Calculated properties

compound  space group  theory  formation energy [eV per atom]  experiment
calcium molybdate  C2/m, No. 12  HSE  -2.52  CaMoO4 (I41/a): formation enthalpy = -369.5 kcal/mol (298 K)
Sn4As3  R-3m, No. 166  r2SCAN+rVV10  -0.09  -
barium digermanate  P21/c, No. 14  r2SCANh  -2.22  -
Bi3V16O32  P1, No. 1  r2SCAN+U  -2.35  -
α-NaVO3  C2/c  r²SCAN  -2.50  formation enthalpy = -1191.6 kJ/mol (monoclinic, 298 K)
Y4Ga3Ge  Pmm2, No. 25  r²SCAN  -0.84  -
Ge3As2P  C2/m  HSE  -0.05  -
BaBi2  Cmcm, No. 63  r2SCAN+rVV10  -0.79  -
K2Hf2S5  C2/c, No. 15  r2SCAN+rVV10  -1.73  -
tin dioxide  I-42d, No. 122  r²SCAN  -1.40  SnO2 (rutile, P42/mnm): formation enthalpy = -138.8 kcal/mol, or -2.006 eV/atom
DyNi6Si4  P-6m2, No. 187  r²SCAN  -0.69  -
GaAlAsP  Cc, No. 9  r²SCAN  -0.58  -
CsHgScTe3  Cmcm, No. 63  r2SCAN+rVV10  -1.05  -
antiperovskite Sr3SnO  Pm-3m  r²SCAN  -1.70  -
AgZnGaS3  C2221, No. 20  r²SCAN  -0.73  -
tetradymite-type Hf2PTe2  -  r²SCAN  -1.18  -